Calculations on antiperovskite CInNd₃ with r2SCAN yield a bulk modulus K of 68 GPa.

With r2SCAN, we obtain for Au₃Ca₄Sn (#166) a bulk modulus K of 50 GPa.

With r2SCAN, we obtain for Sb₂Ti₅Zn (#140) a bulk modulus K of 126 GPa.

With r2SCAN+rVV10, we obtain for C₆H₄CuN₄O₂ (#14) a bulk modulus K of 22 GPa.